With DFT (LDA), we obtain for orthorhombic CoNiSi2 [Pmc2_1, orthorhombic] a D(E) averaged from about 0.2 eV below to about 0.2 eV above EF of 0.350 states/eV per atom.
With PET-OMAD-S (machine-learned potential), we obtain for monoclinic LuInGaAlO6 [Cm, monoclinic] (uniaxial strain ∥ [010]: +1.2%) a cell volume per atom of 11.4 Å^3/atom.